Calculated properties

HLE17 predicts that YAP (yttrium orthoaluminate) (biaxially strained by +1% in the (001) plane, cell otherwise fixed) has a computed energy band gap of 6.31 eV. HSE06 gives C2ClFLa2N4 (Pm) a lattice parameter along the a axis of 5.409 angstrom, a b lattice parameter of 3.881 angstrom, a cell length c of 7.318 angstrom, a crystallographic density D_x of 4.475 g/cm³, an average distance from each atom to its closest neighbor of 1.782 angstrom and a β angle of the conventional unit cell of 95.15 deg. M06-SX gives Al6AsNP4 (P3m1) (pressure: 6 GPa) a computed min. direct gap of 1.227 eV and a median optical transition energy E_med of 6.091 eV. PBEsol gives Ca2Ti2SnO8 (C2/m) (-3% uniaxial strain along [001]) (remark: doubtful) a harmonic mean of the directional hole effective masses of 2.624 m_e. LDA predicts that HfPt2Se8Sn (P2/m) ((001) in-plane biaxial strain of +1.5%) (remark: doubtful: the gap is so narrow that the bands may be crossed or inverted) has a computed energy band gap of 0.06 eV. PET-OMAD-S (machine-learned potential) predicts that HgPbSSe (P2/m) has a K_0 of 60 GPa. r2SCAN gives AgAu3Pb (C2/c) (remark: doubtful: it relaxed to a cell whose proportions differ from the given one's by over 8%) a computed energy band gap of 0.00 eV. HSE06 predicts that NbO8VY2 (I-4m2) ((110) in-plane biaxial strain of -0.5%) has a computed min. direct gap of 5.054 eV, an elastic strain energy of 0.463 meV/atom and a direction-averaged in-plane stress σ_ip (positive for tension) of -0.949 GPa.